Calculated properties

[PBEsol ΔSCF on r²SCAN+rVV10 geometries] hydroxylated cubic bixbyite In₂O₃(111) (3.4 bridging OH/nm²), surface In atom (bonded to 4 O, and to 2 F of the adsorbate; 1.7 Å below the adsorbate-free surface's top heavy atom) beside reacted MoF6 (split into F5MoO (with O from the slab, on In) and F (on In)), at a coverage of 0.56/nm² (remark: its lab check passed, but had no case like this; other products may be lower): ΔE_B(In 3d5/2) relative to the substrate line = 0.63 eV